Computed values

According to r2SCAN+rVV10, beryllium and zirconium co-doped GaN, hexagonal BN-like polymorph with planarity enforced, 8.33% and 8.33% of cation sites respectively (zero external stress, random alloy modelled by one Ga40Be4Zr4N48 SQS) has a mean Ga charge state from Bader partitioning, positive for electron loss of 1.69 e, a mean Be charge state from Bader partitioning, positive for electron loss of 1.74 e, a mean Zr charge state from Bader partitioning, positive for electron loss of 2.32 e and a mean N charge state from Bader partitioning, positive for electron loss of -1.75 e.

At the r2SCAN+rVV10 level, B3-type GaN with cation-site occupancies of 8.33% Zn and 8.33% Sn (zero external stress, random alloy modelled by one Ga40Zn4Sn4N48 SQS) shows a mean Ga charge state from Bader partitioning, positive for electron loss of 1.65 e, a mean Sn charge state from Bader partitioning, positive for electron loss of 2.01 e, a mean Zn charge state from Bader partitioning, positive for electron loss of 1.10 e and a mean N charge state from Bader partitioning, positive for electron loss of -1.64 e.

According to r2SCAN+rVV10, rock salt GaN with Sr on 4.17% of the cation sites and Si on 4.17% of the cation sites (stress-free, one quasi-random Ga44Sr2Si2N48 cell) has a mean Ga charge state from Bader partitioning, positive for electron loss of 1.73 e, a mean Si charge state from Bader partitioning, positive for electron loss of 3.09 e, a mean Sr charge state from Bader partitioning, positive for electron loss of 1.42 e and a mean N charge state from Bader partitioning, positive for electron loss of -1.77 e.

According to r2SCAN+rVV10, rock salt GaN with Zn on 37.5% of the cation sites and Mo on 12.5% of the cation sites (stress-free, one quasi-random Ga24Zn18Mo6N48 cell) has a mean Ga charge state from Bader partitioning, positive for electron loss of 1.72 e, a mean Zn charge state from Bader partitioning, positive for electron loss of 1.19 e, a mean Mo charge state from Bader partitioning, positive for electron loss of 2.29 e and a mean N charge state from Bader partitioning, positive for electron loss of -1.59 e.